Calculated properties

Cs₂NaTbCl₆ (space group Fm3̄m) was studied in r2SCAN+rVV10, where its bulk modulus equals 25 GPa.
Within HSE06, C16H14Br2N2O2 (space group P21/c) is found to have a calculated least direct gap of 4.47 eV and a calculated band gap with spin-orbit coupling of 4.47 eV.
Ca₄Bi₃ (space group I4̄3d) was studied in r2SCAN+rVV10, where its energy of formation equals -1.0 eV/atom.
Ba6Cu2Al (space group Immm) was studied in r2SCAN, where its mean Bader charge (Ba) equals 0.81 e, its mean Bader charge (Cu) equals -1.29 e and its mean Bader charge (Al) equals -2.01 e.
ScZrIr₆ (space group P4/mmm) was studied in r2SCAN, where its resistivity times mean free path along worst axis equals 8.59 ×10⁻¹⁶ Ω m².
Ag₂S (silver sulfide) (space group P4/nmm) was studied in r2SCAN, where its nearest neighbours (Ag–S) equals 2.44 Å.
Li3TbBi2S6 (space group C2/m) was studied in r2SCAN shifted to the HSE06 gap, where its refractive index at 589 nm (perpendicular to the ab plane) equals 2.92, its refractive index at 589 nm (along a) equals 3.11 and its refractive index at 589 nm (along b) equals 3.12.
Within r2SCAN, YPd₄Ga₂Al (space group R3̄m) is found to have a bulk modulus of 121 GPa.
Within r2SCAN+U, LiFe(HPO₃)₂ (space group I4̄2d) is found to have a mean spins with what they induce (Fe) of 5 μB.
Within r2SCAN+U, Li₃Mn₃Ti₂O₁₀ (space group P1̄) is found to have an energy above hull of 55 meV/atom and a density of 3.95 g/cm³.
Sr4BiPO (space group I4mm) was studied in r2SCAN shifted to the HSE06 gap + spin-orbit coupling, where its refractive index at 589 nm (across c) equals 3.13 and its refractive index at 589 nm (along c) equals 3.12.
Within r2SCAN, NpIrAl₄Si₂ (space group P4/mmm) is found to have a states at the Fermi level of 0.28 per eV per atom.